SevenNet-0+D3(BJ) (machine-learned potential) run on TlGaSSe (P3m1) finished: volume = 25.3 Å³ per atom
DFT-PBEsol run on Mn₂CoNiP₂ (P2₁/m), (010) face, 6.8 Å thick finished: average nearest-neighbor distance = 2.220 Å, distance between the top and bottom atomic planes of the slab = 5.283 Å, shortest interatomic distance d_min = 2.135 Å
rev-vdW-DF2 run on MnNiP₂S₆ (C2) finished: lattice constant a = 5.892 Å, b-axis length = 10.20 Å, cell parameter along the c axis = 6.653 Å, mass density = 3.196 g cm⁻³, average nearest-neighbor distance = 2.142 Å, β (conventional cell) = 107.1 degrees
PET-OMAD-S (machine-learned potential) run on ZnInGaTe₄ (I4̄) finished: elastic Debye temperature θD = 192.4 K
DFT-PBE run on rock-salt ZrC (Fm-3m), (110) surface, 11.6 Å film (remark: doubtful: it includes the strain energy of another functional's geometry) finished: E_surf = 3.25 J m⁻² [measured: ZrC (Fm-3m): mean surface energy 0.9 J/m²]
DFT-PBE run on CaZn2AsBi (P3m1) finished: volume = 24.7 Å³ per atom
DFT-PBEsol run on SnGeTe2 (Cm), (010) surface, 6.4 Å film finished: calculated Eg = 0.27 eV
r²SCAN+D3(BJ) run on BiSb₃S₃Te₃ (Cm), sheet, 1 monolayer (remark: doubtful) finished: ionisation energy = 5.46 eV
DFT-PBEsol run on LiIn₃ (Pm3̄m) finished: volume = 22.4 Å³ per atom
r²SCAN+D4 run on indium trifluoride (R3̄c), (112̄0) face, 10.8 Å thick finished: ionisation energy = 10.08 eV
DFT-PBE run on HInO₂ (Pmn2₁), (100) face, 16.7 Å thick finished: distance between the top and bottom atomic planes of the slab = 15.39 Å, shortest interatomic distance d_min = 1.020 Å
DFT-PBE run on Ga₂AlN₃ (Imm2), (010) face, 9.5 Å thick finished: average nearest-neighbor distance = 1.897 Å, distance between the top and bottom atomic planes of the slab = 7.903 Å, shortest interatomic distance d_min = 1.854 Å